YScO3 (P63/mmc), at 6 gigapascals by PBE (remark: doubtful) → hole mass (harmonic mean over directions) 2.215 m_e
Sn2Ag3Ni3 (Pm), -0.8% uniaxial deformation along [100] by PBEsol → volume 15.3 Å³ per atom
Zr2NO (R-3m) by LDA → volume 11.7 Å³ per atom
niobium phosphide (I41md), -3% (001) biaxial strain by PBE → strain normal to the (001) plane 3.082 %